Simulation summary

Crystal & System & Functional & Remark & Result \\
\hline
t-ZrO₂ & Ruᵢ center & DD-RSH-CAM & a lower state may be missing; this method missed its lab check on levels & ZPL energy for electron capture by the +3 charge state 3.90 eV; structural relaxation energy after a defect of charge +3 captures an electron 1.00 eV; avg. phonon energy (e⁻ capture at q = +3) 69 meV; lower bound on the Huang–Rhys factor S for electron capture in charge state +3 14.5; classical barrier height E_b for radiationless electron capture at defect charge +3 2.10 eV; emission peak energy for radiative electron capture in charge state +3 2.90 eV \\
the second intermediate in the aqueous cleavage of the Si-Si bond of SiH2(OH)-SiH2PH2 (a cluster model of phosphorus-doped silicon) by F⁻ & 3 further explicit waters, etchant at 1 mol/L, associative path; at this point: with the bond broken and a new group on the center & ωB97M-V/SMD//B3LYP-D4 & - & IAO atomic charge at the Si centre 1.42 e; partial charge on the leaving silicon from intrinsic atomic orbital analysis -0.15 e; Wiberg bond index of the newly formed Si–F bond 0.58 \\
gas-phase dissociative electron attachment e⁻ + Ni(CO)2(PMe3) → Ni(CO)2⁻ + PMe3 & - & PBE0-D3(BJ)//ωB97X-D3(BJ) & not checked against measurements; the double hybrid and the other functionals disagree & reaction threshold energy from thermochemistry at 0 K 0.93 eV \\
a Si dangling bond (backed by two O and one Ge) with P in place of the Si near the interface of SiO2 on Ge(001) & 1.1 Å into the amorphous SiO2 from interface 2 & HISS & one site in one model; shallow levels aren't counted & charge state stable for all Fermi levels in the Ge band gap 0.00 e \\
amorphous oxide with a metal composition of In:Ga:Zn = 4:1:1 & O atom (bonded to 3 In and 1 Ga; 2.46 Å from the defect) at an O vacancy holding one H (charge -1; as H on metal; the missing O was bonded to 4 In; nearest metals Ga at 1.7 Å, In at 1.7 Å, In at 1.8 Å, In at 3.2 Å and Zn at 3.6 Å) & DFT-r2SCAN & such values missed their lab check; a learned potential made the glass; it may ionize in a larger cell; metals trap two of the electrons, and in HSE06 such forms are almost never as stable as charge +1 & ¹⁷O QCC (C_Q) 4.49 MHz; η (EFG) 0.57 \\
Nb_Mo–V_S complex in free-standing monolayer 2H-MoS₂ & - & DFT-HSE06 & not checked against measurements & formation energy when neutral (from bcc Nb, bcc Mo and α-S) 2.28 eV \\
polar o-phase (Pca21) Hf₀.₂₅Zr₀.₇₅O₂ containing uncompensated O vacancies at a site concentration of 3.12% & stress-free, one quasi-random Zr24Hf8O62 cell, single domain, axis 1 the long one and 3 along the polarization as counted from fluorite & r2SCAN+rVV10 & not checked against measurements & elastic stiffness constant C11 377 GPa; elastic stiffness constant C22 378 GPa; elastic stiffness constant C33 345 GPa; elastic stiffness constant C23 120 GPa; elastic stiffness constant C13 110 GPa; elastic stiffness constant C12 151 GPa \\
Si-Si scission by OH⁻(aq) (Si model cluster: Si(OH)₃-SiH₃) & no further explicit waters, etchant at 1 mol/L, associative path & LC-ωPBE-D3(BJ)/SMD//B3LYP-D4 & this method missed its lab check; with so few waters the separated reactants lie too high, so the etchant seems too reactive & Gibbs free energy of the reactant complex relative to the separated reactants at 25 °C -53.1 kJ mol⁻¹; ΔG_TS1 relative to the sum of the isolated reactants (Si–O bond making, T = 25 °C) 3.2 kJ mol⁻¹; relative free energy ΔG of the adduct IM1 at 25 °C (separated reactants taken as zero) -32.9 kJ mol⁻¹; ΔG of the second intermediate vs. separated reactants (bond broken, new group bound to the center, 25 °C) -60.4 kJ mol⁻¹; Gibbs free energy of TS3 (H transfer) relative to the separated reactants at 25 °C -54.6 kJ mol⁻¹; ΔG of the product complex vs. separated reactants (25 °C) -135.7 kJ mol⁻¹ \\